Q: What does HSE06 hybrid DFT give for chalcopyrite BeSiAs2 in I-42d?
A: The bulk modulus B is 85 GPa.